First-principles data

wurtzite GaN, Ta-on-Ga substitution, charge +1, spin 1/2, about Cs symmetry, nucleus: Ta with 4 N at 1.98 to 2.05 Å, part of the defect and with the most spin by DD-PBE0 on HSE06 geometries (remark: transition-metal guests' couplings missed their lab check; much of the isotropic part may be the PAW potential's error; the PAW potential made test molecules' isotropic parts too large; the orbital term is left out, and may be large; the isotropic part lacks core polarization) → A_iso(¹⁸¹Ta) -371 MHz
HfO4Zr (Pc), Ta-on-Hf substitution complexed with a La-on-Zr substitution, polar orthorhombic phase, Hf and Zr in alternate (001) planes, charge -1, spin 1/2, about C1 symmetry, nucleus: Ta with 7 O at 1.93 to 2.30 Å, part of the defect and with the most spin by PBEsol on HSE06 geometries (remark: transition-metal guests' couplings missed their lab check; much of the isotropic part may be the PAW potential's error; the PAW potential made test molecules' isotropic parts too large; the orbital term is left out, and may be large; the isotropic part lacks core polarization) → A_iso(¹⁸¹Ta) -248 MHz